{"compound": "near-interfacial O_i defect in an a-Al2O3/a-SiO2 stack", "system": "3.4 Å into the amorphous Al2O3 from interface 1, bonded to 1 O + 1 Si at charge +1, bonded to 2 Si at charge -2", "method": "HSE06 hybrid DFT", "remark": "one site in one model; a metastable level; includes a wider rearrangement of the stack; the defect moves or rebonds away from this site; not converged with the cell's size; an unsure charge correction; its depth differs with its charge; this method missed its lab check", "Et − Ev (-1/-2), a-Al2O3 [eV]": 0.16, "(-1/-2) charge transition level below the CBM of amorphous Al2O3 [eV]": 5.28, "Et − Ev (-1/-2), a-SiO2 [eV]": 0.68, "(-1/-2) charge transition level below the CBM of amorphous SiO2 [eV]": 6.79}